First-principles data

## bixbyite In2O3, H in an interstitial position neighboring the O self-interstitial, q = +1
r²SCAN results
remark: such values missed their lab check, which had only other elements
In 3d EB(defective) − EB(pristine) in the initial-state picture for an atom 2.1 Å from the defect centre: 0.70 eV
In 3d EB(defective) − EB(pristine) in the initial-state picture for an atom 2.6 Å from the defect centre: 0.24 eV
In 3d EB(defective) − EB(pristine) in the initial-state picture for an atom 2.8 Å from the defect centre: 0.61 eV
In 3d EB(defective) − EB(pristine) in the initial-state picture for an atom 3.4 Å from the defect centre: 0.40 eV
In 3d EB(defective) − EB(pristine) in the initial-state picture for an atom 3.5 Å from the defect centre: 0.42 eV
In 3d EB(defective) − EB(pristine) in the initial-state picture for an atom 3.9 Å from the defect centre: 0.57 eV

## polar orthorhombic (Pca21) ZrO2 with Sc on 9.38% of the cation sites and V on 9.38% of the cation sites, stress-free, one quasi-random Zr26Sc3V3O64 cell, single domain, axis 1 the long one and 3 along the polarization as counted from fluorite
LDA results
remark: not checked against measurements; functionals disagree widely
piezoelectric charge constant d33: -13.8 pm/V
effective piezoelectric coefficient d33,f of a clamped film along c: -12.63 pm/V

## diamond cubic Si in Fd-3m, Be on Si's site, charge -1, spin 1/2, about C3v symmetry, nucleus: Si with 3 Si at 2.36 Å and 1 Be at 2.37 Å, with the most spin
HSE06 results
remark: probably depends on the cell's size
Voronoi spin population of the atom: 0.208 electrons
spin-up minus spin-down s occupation in the atom's PAW sphere: 0.014 electrons
atomic p spin population ρp (PAW sphere): 0.089 electrons
Nd↑ − Nd↓ in the atom's PAW sphere: 0.001 electrons

## first transition state in the aqueous oxidation of the Si-Ge bond of Si(GeH3)(OH)2-GeH3 (a cluster model of SiGe) by HOCl, 3 further explicit waters, etchant at 1 mol/L, multistep oxidation; at this point: Si-O forms and H transfer
B3LYP-D4/C-PCM results
Si–Ge(leaving group) distance: 2.408 Å
magnitude of the unstable-mode frequency: 350 cm⁻¹
silicon–oxygen separation along the forming bond: 2.208 Å
angle between the incoming and leaving groups at the reaction center: 81 degrees

## first Si-N cleavage intermediate (silicon nitride cluster model Si(NH2)2F-NHSiH3, etchant H2SO4, aqueous), 3 further explicit waters, etchant at 1 mol/L, its parts already together, associative path; at this point: adduct
B3LYP-D4/C-PCM results
Si–N(leaving group) distance: 1.707 Å
new Si–O bond length: 1.882 Å
angle subtended at the central atom by the added group and the leaving group: 90 degrees

## aqueous conversion of [TiO(C3H2O4)(OH)2]²⁻ (distorted square pyramidal, singlet, ligand bound by 2 carboxyl O) to [TiO(C3H2O4)(OH)2(H2O)]²⁻ (octahedral, singlet, ligand bound by 2 carboxyl O), balanced by liquid water; ligand, in any protonation state: malonate
ωB97M-V/SMD//B3LYP-D4 with no outer waters results
remark: not checked against measurements
standard Gibbs energy change (ΔG°, 25 °C): 17.0 kJ mol⁻¹

## gas-phase ion-pair formation e⁻ + B(OEt) → B⁻ + OEt⁺ (rearranged) + e⁻
B2GP-PLYP-D3(BJ)//ωB97X-D3(BJ) results
remark: not checked against measurements
Eth (thermochemical, 0 K): 12.27 eV

## TaSi2 in P6422, (10-12) surface, outer planes as cut: Si2/Si/TaSi/Ta at depths of 0.0/0.5/0.9/1.3 Å
rev-vdW-DF2 results
remark: not checked against measurements
surface energy σ (at mid-range chemical potentials): 2.06 J m⁻²
surface energy σ (Si-poor limit): 2.10 J m⁻²
surface energy σ (Si-rich limit): 2.01 J m⁻²

## GaN, Al dopant on a Ga site neighboring the N self-interstitial, charge 0, spin 1/2, about C1 symmetry, nucleus: Ga with 4 N at 1.91 to 1.95 Å, 5.38 Å from the atom with the most spin
HSE06 results
remark: the isotropic part lacks core polarization
gallium-69 hyperfine parameter along the principal axis of weakest coupling: 6.86 MHz
intermediate-magnitude principal value of the ⁶⁹Ga hyperfine tensor: 7.09 MHz
⁶⁹Ga principal hyperfine coupling constant (largest in magnitude): 9.92 MHz

## gas-phase dissociative ionization e⁻ + AlMe2(CF3) → AlMe(CF3)⁺ (rearranged) + CH3 + 2 e⁻
r2SCAN-D4//ωB97X-D3(BJ) results
remark: not checked against measurements
Eth (thermochemical, 0 K): 9.26 eV

## SiO2 on InGaZnO4 (both amorphous), O atom (bonded to 1 Si at 1.65 Å, 1 Ga at 1.96 Å and 1 Zn at 2.03 Å; 0.5 Å into the amorphous InGaZnO4 from the interface) in a stack
r2SCAN ΔSCF on HSE06 geometries results
remark: atoms' shifts narrowly missed their lab check; one small model of the interface
O 1s binding energy shift relative to the average inside the amorphous InGaZnO4: 1.31 eV

## clean Si0.25Ge0.75(001)-2×1, band of the Ge-H stretch of GeH3 bonded to Si (one mode per cell) at the reacting site after the step GeH4(g) → GeH3* + H* (at the two atoms of one dimer (bare Si and bare Si)), 2.5 nm² per periodic cell
r2SCAN+rVV10 results
remark: not checked against measurements; this method's intensities are noisy on Si and Ge, and weak ones by twofold or more; the product may have lower forms
IIR per cell (E ⊥ surface): 29 km/mol

## amorphous Ta2O5 with 4.7 OH/nm², band of the O-H stretch of OH bonded to two Ta (the higher in wavenumber of 2 such; one mode per cell), 1.3 nm² per periodic cell
PBEsol results
remark: not checked against measurements; one small patch, and a learned potential made the glass
IIR per cell (E ⊥ surface): 15 km/mol

## low-cristobalite SiO2(101) (NH2 coverage: 4.9 nm⁻²), band of the rock of CH3 bonded to C (mixed with the rock of CH2 bonded to C and N; the 4th highest in wavenumber of 4 such; 2 modes per cell) at the reacting site after the step N-H* + Hf(NEtMe)4 → N-Hf(NEtMe)3* + HNEtMe, 1.6 nm² per periodic cell
r2SCAN+rVV10 results
remark: such values missed their lab check in r2SCAN+rVV10; one of several forms of this termination; the product may have lower forms
intensity-weighted band centre (harmonic): 793 cm⁻¹
harmonic frequency with H replaced by D: 585 cm⁻¹

## cubic diamond (C), Sc at a substitutional site, defects of charge -1, ignoring scattering from mobile carriers
PBEsol (partly with r2SCAN force constants) + T-matrix and Boltzmann transport results
remark: the same calculation in r2SCAN missed its lab check on dopants that give free carriers; may not be converged in the phonon mesh; rough, as it's largely extrapolated to long waves; from a small supercell, whose images affect the defect strongly
kL (300 K, defect conc. 1e21 cm⁻³): 107 W/mK

## gas-phase reaction Al(EtCp)I2 → Al(EtCp)I + I
ωB97M-V//PBE0-D3(BJ) results
remark: not checked against measurements
ΔrH(298 K): 308.2 kJ mol⁻¹

## Al, migration of the F interstitial, path: the lowest for long-range travel
r²SCAN results
migration barrier: 0.56 eV

## reaction Ta(NH2)Cp(CO)* → TaCp(CO)* + NH2* on N-terminated ε-TaN(10-11)
optB88-vdW//rev-vdW-DF2 results
remark: the same calculation in rev-vdW-DF2 missed its lab check
barrier height from the adsorbed reactant to the transition state: 0.76 eV

## SnF4(001), reaction Sn(CH3)* + F* + CH4(g) → Sn(CH3)2* + HF(g) at a top Sn atom (originally bonded to 6 F), 1.65 nm² cell
rev-vdW-DF2//r2SCAN+rVV10 results
remark: not checked against measurements; a state may be metastable
ligand uptake energy (negative = exothermic): 1.88 eV

## anatase TiO2 with 4 Al for Ti and 4 Ta for Ti in 8 formula units, lowest arrangement found, stress-free, space group P2/c, the ideal anatase cell's axes a ≤ b
LDA results
remark: the same calculation in PBEsol on the r2SCAN+rVV10 structure missed its lab check
ε∞ along a: 4.05
optical dielectric constant along the b axis: 4.05
c-axis electronic dielectric constant: 4.18

## gaseous WHF⁺, quartet, cation of: fluorohydridotungsten
ωB97X-D3(BJ) results
harmonic normal-mode frequency no. 1 of 3 counted from the lowest: 523 cm⁻¹
harmonic normal-mode frequency no. 2 of 3 counted from the lowest: 797 cm⁻¹
harmonic normal-mode frequency no. 3 of 3 counted from the lowest: 2108 cm⁻¹

## N vacancy with added F near the interface of SiO2 on the polar faces of GaN, 1.3 Å inside GaN from interface 1, SiO2/GaN on the (0001) Ga face
HSE06 results
remark: one site in one model; its depth differs with its charge
net spin magnetic moment in charge state +1: 1 μ_B
minimum bond length at the F atom (F–Ga bond), charge state +1: 2.002 Å
Q(F) from IAO analysis, charge state +1: -0.46 e
largest atomic Hirshfeld spin population, on Ga, charge state +1: 0.55 μ_B

## gas-phase dissociative electron attachment e⁻ + MgEtCl → MgEt⁻ + Cl
ωB97M-V//ωB97X-D3(BJ) results
remark: not checked against measurements
Eth (thermochemical, 0 K): 4.07 eV

## AlN, Mg dopant on an Al site neighboring a vacancy on the Al sublattice, most stable configuration on the diffusion path
r²SCAN results
remark: the pair may not be bound; a rival form or path lies close; an unsure charge correction; not checked against measurements
V_rel (q = -4, EF = VBM): 13.1 Å³
V_rel (q = -4, EF = CBM): -13.8 Å³

## Ir(CH2CHCH2)3 on Al/Ir-terminated IrAl(110) in the presence of preadsorbed CH2CHCH2 (2.8 × 10¹⁴ cm⁻²), slab cell with a surface area of 1.79 nm²
rev-vdW-DF2 results
adsorbate net charge from Bader charge analysis: -0.05 e
work-function difference between the surface with and without the adsorbate: -0.11 eV
upper end of the adsorbate's harmonic vibrational spectrum: 3104 cm⁻¹

## aqueous half-reaction [MoO2(OH)2(H2O)] + H⁺ + e⁻ ⇌ [MoO(OH)3(H2O)]
PBE0-D3(BJ)/SMD//B3LYP-D4 with 12 explicit outer waters results
remark: the method's mean absolute error on like measurements is 0.19 V
standard potential E° vs. SHE: 0.24 V

## gaseous AlF2Cl, name: chlorodifluoroaluminium
ωB97X-D3(BJ) results
net atomic charge of aluminum in the Hirshfeld scheme: 0.75 e
Hirshfeld partial charge on each fluorine atom: -0.29 e
net atomic charge of chlorine in the Hirshfeld scheme: -0.17 e

## amorphous indium-gallium oxide (2:1 In:Ga), O atom (bonded to 2 In and 1 Ga; 3.33 Å from the defect) (the higher in shift of 2 such) at an O vacancy holding two H (charge +2; as one H on metal and a hydroxyl; the missing O was bonded to 3 In and 1 Ga; nearest metals In at 2.1 Å, Ga at 2.1 Å, In at 2.4 Å, In at 2.6 Å and In at 3.3 Å)
r²SCAN results
remark: not checked against measurements; a learned potential made the glass; without the cell's charged background, about 0.2 eV higher per unit of positive charge; with the core hole its sign may differ
O 1s binding energy shift without final-state effects, relative to the O average in the defect-free film: 0.28 eV
O 1s binding energy shift without final-state effects, relative to the same atom in the absence of the defect: 0.27 eV

## amorphous indium-zinc oxide (1:5 In:Zn), metal with a share of the trapped electrons at an O vacancy holding one H (charge -1; with two electrons trapped on metals)
LAK ΔSCF on r2SCAN geometries results
remark: not checked against measurements; a learned potential made the glass; without the cell's charged background, about 0.2 eV higher per unit of positive charge; most sites may ionize in a larger cell; most sites are probably less stable than at charge +1
mean Zn 2p core-level binding-energy shift over 6 Zn sites (relative to the Zn mean in the defect-free film): 0.16 eV
Zn 2p BE shift vs. the defect-free film's Zn mean (lowest of 6 Zn sites): -0.24 eV
shift in Zn 2p core-electron binding energy (ΔCEBE) from the Zn average of the film without defects, maximum of 6 zinc sites: 0.56 eV

## F on O's site in amorphous InGaZnO4 of low density (4.75 g/cm³), charge +1, as a fluoride ion, with F bonded to In at 2.17 Å, In at 2.17 Å
r²SCAN results
remark: a learned potential made the glass
harmonic wavenumber of the highest localised defect vibration (host immobilised): 360 cm⁻¹
q_Bader of that F: -0.79 e

## splitting of Mo(OH)Cl4* into co-products MoCl4* and OH* on the (111) face of molybdenum
harmonic transition-state theory on RPBE//rev-vdW-DF2 results
remark: the path may rise further; only an estimate, as no saddle converged; further bonds break past the saddle
200 °C forward rate constant, log10(k/s⁻¹): 12.1
300 °C forward rate constant, log10(k/s⁻¹): 12.1
400 °C forward rate constant, log10(k/s⁻¹): 12.1
log10(k_rev/s⁻¹) at 300 °C, per site at unit coverages: 10.7

## SiF4 adsorbed on hydroxylated monoclinic HfO2(-111), with 2.3 terminal OH and 2.3 bridging OH per nm², coverage 0.76 per nm², intact
ωB97M-V//r2SCAN+rVV10 results
remark: not checked against measurements
binding energy to the surface (negative if bound): -2.27 eV